Simulation summary

[r2SCAN + T-matrix and Boltzmann transport] wurtzite gallium mononitride, Au replacing Ga, charge state +1, 3 unpaired electrons, free-carrier scattering neglected, defect concentration 1 × 10²⁰ cm⁻³ (remark: this method missed its lab check on dopants that give free carriers; leaves out scattering by the defect's spin or reorientation): average phonon-defect scattering rate at 1 THz due to the mass difference only = 0.17 ns⁻¹, average phonon-defect scattering rate at 1.5 THz due to the mass difference only = 1.1 ns⁻¹, average phonon-defect scattering rate at 2 THz due to the mass difference only = 5.2 ns⁻¹, average phonon-defect scattering rate at 3 THz due to the mass difference only = 110 ns⁻¹, average phonon-defect scattering rate at 4 THz due to the mass difference only = 75 ns⁻¹, average phonon-defect scattering rate at 6 THz due to the mass difference only = 33 ns⁻¹
[r2SCAN+rVV10] non-crystalline AlOF, ligand transfer F* + TiCl4 → Cl* + TiFCl3, which hands Cl to a top Al atom (originally bonded to 4 F and 2 O), A = 1.39 nm² per surface cell (remark: this method missed its lab check on barriers; a higher saddle may lie on the way; a lower path may exist; one site of one small amorphous model; the barrier may be largely the molecule's release from another site; the product has a lower form; the starting site has a lower form): overall energy barrier, desorption included (largest energy rise from any state to any later state) = 2.68 eV